First-principles data

When Ga2InS3 (space group No. 12) is calculated with r2SCAN+D3(BJ), the mass density is 4.181 g/cc, the nearest-neighbor distance averaged over all atoms is 2.368 Å, the lattice parameter along the a axis is 16.22 Å, the lattice parameter b is 3.659 Å, the lattice constant c is 9.665 Å and the conventional-cell β is 103.9 °. We ran HSE06 on AgSc5Se8 (space group No. 82) and found that its mass density is 4.857 g/cc, its nearest-neighbor distance averaged over all atoms is 2.644 Å, its lattice parameter along the a axis is 9.187 Å, its lattice constant c is 7.813 Å and its average distance from the Sc site to its 8 nearest neighbors is 2.940 Å. We ran PBEsol on MgSeTeZn (space group No. 25) and found that its mass density is 4.504 g/cc, its nearest-neighbor distance averaged over all atoms is 2.548 Å, its lattice parameter along the a axis is 4.215 Å, its lattice parameter b is 4.282 Å, its lattice constant c is 6.051 Å and its average distance from the Zn site to its 4 nearest neighbors is 2.557 Å. We ran r²SCAN on Cd5OSe4 (space group I-4m2) and found that its mass density is 5.766 g/cc, its nearest-neighbor distance averaged over all atoms is 2.535 Å, its lattice parameter along the a axis is 4.258 Å, its lattice constant c is 28.40 Å and its average distance from the Se site to its 4 nearest neighbors is 2.647 Å. We ran r²SCAN on CaGaLi2 (space group No. 225) and found that its mass density is 2.602 g/cc, its nearest-neighbor distance averaged over all atoms is 2.949 Å, its lattice parameter along the a axis is 6.809 Å and its average distance from the Li site to its 10 nearest neighbors is 3.040 Å. We ran r²SCAN on AlRuSe6Sr2 (space group No. 225) and found that its mass density is 5.233 g/cc, its nearest-neighbor distance averaged over all atoms is 2.694 Å, its lattice parameter along the a axis is 9.955 Å and its average distance from the Se site to its 2 nearest neighbors is 2.489 Å. When CoIn2Pd3 (space group No. 8) is calculated with PBEsol, the mass density is 10.71 g/cc, the nearest-neighbor distance averaged over all atoms is 2.654 Å, the lattice parameter along the a axis is 12.09 Å, the lattice parameter b is 3.894 Å, the lattice constant c is 8.003 Å and the conventional-cell β is 91.35 °. When Cu3S2Se (space group R3m) is calculated with r²SCAN, the mass density is 5.088 g/cc, the nearest-neighbor distance averaged over all atoms is 2.247 Å, the lattice parameter along the a axis is 3.657 Å, the lattice constant c is 28.21 Å and the average distance from the Cu site to its 4 nearest neighbors is 2.281 Å. We ran r²SCAN on CoCu (space group No. 129) (pressurized to 10 GPa) and found that its mass density is 9.520 g/cc, its nearest-neighbor distance averaged over all atoms is 2.436 Å and its smallest separation between any copper atom and another atom is 2.474 Å. We ran PBEsol on NpGa2 (space group Fd-3m) and found that its mass density is 11.47 g/cc, its nearest-neighbor distance averaged over all atoms is 2.835 Å, its lattice parameter along the a axis is 7.582 Å and its average distance from the Ga site to its 6 nearest neighbors is 2.681 Å. When TiMnIrRu (space group P42/mmc) is calculated with r²SCAN, the mass density is 11.63 g/cc and the nearest-neighbor distance averaged over all atoms is 2.639 Å. When AgCa4GeN2 (space group No. 38) is calculated with r²SCAN, the mass density is 3.766 g/cc, the nearest-neighbor distance averaged over all atoms is 2.461 Å, the lattice parameter along the a axis is 4.843 Å, the lattice parameter b is 3.536 Å, the lattice constant c is 18.99 Å and the average distance from the Ge site to its 2 nearest neighbors is 2.639 Å. When AuCuIn2 (space group No. 187) is calculated with r²SCAN, the mass density is 10.39 g/cc, the nearest-neighbor distance averaged over all atoms is 2.770 Å, the lattice parameter along the a axis is 3.317 Å, the lattice constant c is 8.224 Å and the average distance from the Au site to its 12 nearest neighbors is 3.104 Å. We ran r²SCAN on Al2Au3GaTi3Zn3 (space group No. 2) (44% unlike-species pairs, P-1 ordering) and found that its mass density is 9.351 g/cc, its nearest-neighbor distance averaged over all atoms is 2.744 Å, its lattice parameter along the a axis is 5.668 Å, its lattice parameter b is 8.733 Å and its lattice constant c is 8.927 Å. We ran PBEsol on NdBiSbO4Br (space group I4/mmm) and found that its mass density is 7.635 g/cc, its nearest-neighbor distance averaged over all atoms is 2.336 Å, its lattice parameter along the a axis is 5.470 Å, its lattice constant c is 18.00 Å and its average distance from the Br site to its 20 nearest neighbors is 3.573 Å. We ran r²SCAN on Al3Co4Ta (space group No. 123) and found that its mass density is 8.688 g/cc, its nearest-neighbor distance averaged over all atoms is 2.462 Å, its lattice parameter along the a axis is 2.791 Å, its lattice constant c is 12.21 Å and its average distance from the Ta site to its 8 nearest neighbors is 2.672 Å.